Within DD-PBE0 on HSE06 geometries, Cu on B's site in BN (F-43m) (charge +1, spin 3/2, about Td symmetry, nucleus: N with 3 B at 1.54 Å and 1 Cu at 1.80 Å, 1.8 Å from the atom with the most spin, mean of 4 alike) is found to have an isotropic hyperfine parameter A_iso of ¹⁴N of 5.92 MHz, a dipolar hyperfine coupling T of ¹⁴N (A∥ = A_iso + 2T) of 6.66 MHz, an e²Qq/h (¹⁴N) of 1.34 MHz and a local spin population from Voronoi analysis of 0.376 electrons.
Within r2SCAN+rVV10 on rescaled rev-vdW-DF2 geometries, Sc substituting for one Ru atom at a depth of 3.0 Å in Ru(101̄0) (remark: the same calculation in rev-vdW-DF2 missed its lab check on pure metals) is found to have a Sc_Ru defect formation energy with chemical potentials from solid Sc and solid Ru of -0.56 eV and a ΔE_seg (this site minus the equivalent site at 4.6 Å depth) of -0.24 eV.
Within detailed balance with unit sticking on r2SCAN+rVV10//rev-vdW-DF2, CH₃I adsorbed on η2-CuAl(001) terminated by Al and Cu (axes b < c < a) (remark: the same calculation in rev-vdW-DF2 missed its lab check on binding energies) is found to have a log10 of the rate constant for desorption in s⁻¹ at 200 °C of 8.8, a log10 of the rate constant for desorption in s⁻¹ at 300 °C of 9.7 and a log10 of the rate constant for desorption in s⁻¹ at 400 °C of 10.4.
Within harmonic transition-state theory on r2SCAN+rVV10//rev-vdW-DF2, bond scission in adsorbed CH₂NH₂ yielding CHNH₂* + H* on the Ni/Si termination of NiSi(010) (Miller indices for b < a < c) (remark: the same calculation in rev-vdW-DF2 missed its lab check on barriers) is found to have a log10 kf(200 °C) in s⁻¹ of -1.0, a log10 kf(300 °C) in s⁻¹ of 1.6, a log10 kf(400 °C) in s⁻¹ of 3.5 and a base-10 logarithm of the per-site reverse rate constant in s⁻¹ at 300 °C and unit coverages of 2.8.
Within r²SCAN, interstitial H at the (101) twin boundary in monoclinic HfO2 (charge state -1, one solute atom per 0.82 nm²) (remark: not checked against measurements; no finite-size charge correction) is found to have a segregation energy at the most stable site, relative to an interstitial site in bulk HfO₂ (negative = favourable) of -0.41 eV.
SiH₂I₂* → SiHI₂* + H* over Ni-terminated δ-Ni₂Si(100) (axes b < a < c) in the presence of 13.4 Si per nm² (periodic surface cell of 1.05 square nanometres) was studied in RPBE//rev-vdW-DF2 (remark: the surface itself rearranges; it binds differently on the clean surface), where its coverage-induced shift of the transition-state energy from its clean-surface value, both relative to the gas phase equals 2.17 eV.
Within DD-PBE0 on HSE06 geometries, a cobalt-on-aluminum substitution (CoAl) in aluminum nitride (charge -2, spin 1, about C1 symmetry, nucleus: Al with 4 N at 1.81 to 1.92 Å, 3.02 Å from the atom with the most spin) is found to have a ²⁷Al nuclear quadrupole coupling constant (NQCC) of -7.51 MHz and a local spin population from Voronoi analysis of -0.008 electrons.
The reaction O-SiHCl2* + H2O2 → O-SiHCl(OOH)* + HCl (co-reactant's ligand exchange; following O-H* + SiHCl3 → O-SiHCl2* + HCl; the grafted Si is bonded to one O of the surface) on (101)-oriented alpha-cristobalite SiO₂ with a silanol number of 4.9 OH/nm2 (all single silanols) (computational cell spanning 1.63 nm^2) was studied in r2SCAN+rVV10, where its E_HOMO − E_vac of the slab after the reaction step with any gaseous product removed equals -7.50 eV, its lowest unoccupied orbital energy of the slab on the vacuum scale after the step, once any gaseous product has left equals -1.88 eV and its Δμz per cell (z outward, surface after the step minus surface before, any gaseous product removed) equals -0.19 e Å.
An ordered monolayer of the carboxylic acid C11H5F17O2 (R-COOH → RCOO* + H*, R = 1H,1H,2H,2H-perfluorodecyl, H* on a surface anion) on bare wurtzite ZnO(101̄0) (surface density 2.98 molecules per nm², 1 in each cell) was studied in rev-vdW-DF2 (remark: this kind of calculation missed its lab check; such tilts were far too large), where its θ_tilt of the chains (vs surface normal) equals 40 degrees.
An ordered monolayer of the amine C8H19N (R-NH2 → RNH2*, R = octyl) on clean (100) facet of TiC (surface density 3.57 molecules per nm², 1 in each cell) was studied in BEEF-vdW on rev-vdW-DF2 geometries (remark: not checked against measurements), where its per-molecule reaction energy ΔEr (from the uncoated surface and gaseous reactant, ΔEr < 0 favorable) equals -0.96 eV and its bare-substrate work function equals 4.65 eV.
InP (F-43m) with Sn on 1.56% of the P sites (3.1×10²⁰ cm⁻³) (periodic array of neutral dopants, at the undoped r2SCAN+rVV10 lattice, no spin-orbit coupling) was studied in TASK on r2SCAN geometries (remark: not checked against measurements; its carriers are neither clearly free nor bound; the valence band edge is ill-defined), where its calculated ε̄_p(min) − EV of the in-gap Sn p level, minority spin equals 0.020 eV, its calculated minimum energy of the minority-spin Sn p impurity band in the band gap, measured from the valence-band edge equals -0.05 eV, its calculated upper edge of the minority-spin Sn p in-gap level relative to the VBM equals 0.14 eV, its occupancy of the minority-spin in-gap Sn p level equals 100 % and its Sn projection of the minority-spin Sn p-like in-gap band equals 27 %.
Within r2SCAN on HSE06 geometries, a cobalt-on-hafnium substitution (CoHf) in HZO (Pc) (polar orthorhombic phase, Hf and Zr in alternate (001) planes, charge -2, spin 3/2, about C1 symmetry, nucleus: Hf with 7 O at 2.04 to 2.30 Å, 3.71 Å from the atom with the most spin) is found to have a local spin population from Voronoi analysis of 0.002 electrons.